First-principles data

compound	symmetry	case	functional	remark	result
monoclinic ordered SnS1.25Se0.75	Cm	Cm order with 46% unlike pairs	MACE-MPA-0 (machine-learned potential)	doubtful: it includes the strain energy of another functional's geometry	relative energy taking the Cm atomic ordering with 33% unlike-species pairs as zero 4.581 meV/atom
orthorhombic CsNSe	Amm2	-	DFT-r2SCAN	-	lowest zone-center optical phonon frequency (negative if imaginary) 65.89 cm⁻¹